DFT results

- non-crystalline InGaZnO4, Zn atom (bonded to 3 O and 1 H; to 4 O without the defect; 1.75 Å from the defect) at interstitial H (charge -1; as H on metal; nearest metals Ga at 1.6 Å, Zn at 1.7 Å, In at 2.9 Å, Zn at 3.0 Å and Zn at 3.5 Å): DFT (r2SCAN) (remark: such values missed their lab check; a learned potential made the glass; usually not the lowest form at this charge; includes a lasting rearrangement of the glass) ⁶⁷Zn NMR quadrupolar coupling parameter C_Q -24.7 MHz, ηQ 0.66
- amorphous SiO2 with 4.1 OH per nm², reaction O-H* + Ru(dmbd)(CO)3 → O-Ru(CO)3(dmbd·H)* (Ru(dmbd)(CO)3 = tricarbonyl(2,3-dimethylbutadiene)ruthenium) at a full inhibitor layer of (dimethylamino)trimethylsilane (bound by SiMe3(NMe2) + H* → SiC3H9* + C2H7N; 2.8 per nm²), 1.45 nm² cell, gas at 10 Pa: transition-state theory on optB88-vdW//r²SCAN+rVV10 (remark: not checked against measurements; a higher saddle may lie on the way; one patch of a glass that a learned potential made; the slab has a lower form; with estimated vibrations) Ea(from adsorbed state, 250 °C) in the Arrhenius rate law 3.61 eV, log10 of the rate constant from the adsorbed state in s⁻¹ at 250 °C -23.7, log10 of the reverse rate constant in s⁻¹ at 250 °C -3.9, log10 γ (γ = reaction probability per collision) at 250 °C -35.8